## Sn₂Ni₃Cu₃ (Fmmm)
vdW-DF2 results
remark: doubtful: the cell and its end members may not have kept one structure
alloy formation enthalpy from the Pm-3m parent compounds Ni₃Sn and Cu₃Sn: 9.188 meV/atom

## Zr₂LaCaO₆ (R32)
r2SCAN meta-GGA results
atomic volume: 13.6 A^3/atom

## Zn₂FeMnY₄C₂ (I4/mmm)
HSE06 hybrid DFT results
net magnetization: 0.58 μB/atom

## AlGaAsSb (Pmm2), at a pressure of 1.5 GPa
PET-OMat-S (machine-learned potential) results
atomic volume: 26.1 A^3/atom

## Pb₄ZnSe₂Te₃ (I-4m2)
DFT-LDA results
remark: doubtful: it includes the strain energy of another functional's geometry
ΔHf: -0.15 eV/atom

## Sr₂TeBr₂ (R-3m), +0.75% [0001] uniaxial strain
HSE06+D3 results
mean ε_trans: -0.107 %

## LaYPd2Ga2 (P-3m1), on the lattice of LaScPd2Ga2
r2SCAN meta-GGA results
nearest-neighbor distance averaged over all atoms: 2.753 angstrom
average of the 12 shortest interatomic distances from the Y site: 2.998 angstrom

## Nb₃Ta₂TiC₃ (R3)
GGA-PBEsol results
density of states N(E) averaged over approximately EF ± 0.2 eV: 0.602 states/eV per atom

## La₂SeO₅ (Aem2)
GGA-PBEsol results
remark: without LO-TO splitting
ω_max(Γ): 793 1/cm

## V₂MgBr₆ (C2/m), lattice parameters set to MgV₂Cl₆ values
HISS results
computed E_gap: 4.46 eV

## NaK₂OI (P4/mmm)
GGA-PBEsol results
average electron effective mass: 0.32 m_e

## SnGe₂ (Imm2)
r2SCAN meta-GGA results
remark: without LO-TO splitting
ω_max(Γ): 269 1/cm